MgCu5 in P-62m | DFT-PBEsol | second-order elastic constant C33: 244.8 GPa | second-order elastic constant C44: 42.02 GPa | directionally averaged bare plasma frequency: 7.977 eV | ab-plane unscreened plasma frequency: 7.468 eV | Drude ħω_p (c-axis component): 8.907 eV | (ρλ)_avg over directions: 7.881 10⁻¹⁶ Ω m²
trigonal KGeO6I in P312, #149 | PBEsol0 | second-order elastic constant C33: 56.54 GPa | second-order elastic constant C44: 16.77 GPa | VRH Poisson's ratio: 0.280 | aggregate compressional wave velocity VP: 5.116 km s⁻¹ | S-wave velocity of the polycrystalline material: 2.830 km s⁻¹ | Debye characteristic temperature from elastic data: 386.3 K
MgPd2Zn3 in P6/mmm | DFT-PBEsol | second-order elastic constant C33: 252.8 GPa | second-order elastic constant C44: 43.44 GPa | VRH Poisson's ratio: 0.335 | aggregate compressional wave velocity VP: 4.728 km s⁻¹ | S-wave velocity of the polycrystalline material: 2.355 km s⁻¹ | Debye characteristic temperature from elastic data: 313.8 K
AlLaCu in P4/nmm | DFT-HSE06 | second-order elastic constant C33: 33.84 GPa | second-order elastic constant C44: 16.60 GPa | VRH Poisson's ratio: 0.252
trigonal TeAsF in P3m1, #156 | DFT (LDA) | second-order elastic constant C33: 38.71 GPa | second-order elastic constant C44: 18.87 GPa | VRH Poisson's ratio: 0.312
trigonal Ga2Zn2YSr in P-3m1, #164 | DFT-PBEsol | second-order elastic constant C33: 77.13 GPa | second-order elastic constant C44: 32.23 GPa | directionally averaged bare plasma frequency: 3.859 eV | ab-plane unscreened plasma frequency: 4.122 eV | Drude ħω_p (c-axis component): 3.269 eV | (ρλ)_avg over directions: 19.46 10⁻¹⁶ Ω m²
hexagonal CuPdBa2P2 in P-6m2, #187 | DFT-PBEsol | second-order elastic constant C33: 110.5 GPa | second-order elastic constant C44: 34.68 GPa | directionally averaged bare plasma frequency: 3.285 eV | ab-plane unscreened plasma frequency: 4.021 eV | Drude ħω_p (c-axis component): 0.236 eV | (ρλ)_avg over directions: 30.89 10⁻¹⁶ Ω m²
Ba2NiAgN in P4/mmm | DFT-HSE06 | second-order elastic constant C33: 162.2 GPa | second-order elastic constant C44: 19.98 GPa | VRH Poisson's ratio: 0.287 | aggregate compressional wave velocity VP: 3.787 km s⁻¹ | S-wave velocity of the polycrystalline material: 2.071 km s⁻¹ | Debye characteristic temperature from elastic data: 238.2 K